r²SCAN ΔSCF on r²SCAN+rVV10 geometries run on clean RuAl(110), Ni atom (bonded to 4 C, and to Al and 2 Ru of the surface) of intact adsorbed NiCp2, adsorbed at a surface density of 1.00 × 10¹⁴ per cm² (remark: not checked against measurements; partly dissociated, with a bond stretched by over 18%; less sure for a transition metal in a compound) finished: Ni 2p3/2 binding energy shift relative to Ni bonded to 4 C in gas-phase Ni(CO)₄, with the work function of the adsorbate-free surface added = -4.64 eV, initial-state component of the Ni 2p3/2 XPS chemical shift with respect to Ni coordinated by 4 C in gaseous Ni(CO)₄, after addition of the adsorbate-free substrate's work function = -2.02 eV, screening contribution to the Ni 2p3/2 binding energy shift with respect to Ni bound to 4 C in gaseous Ni(CO)₄, with the work function of the adsorbate-free surface added = -2.62 eV
optB88-vdW//rev-vdW-DF2 run on NHNH* dissociation to NHN* + H* at the (101̄5) surface of ruthenium (remark: not checked against measurements) finished: ΔE_rxn (species adsorbed separately) = -0.45 eV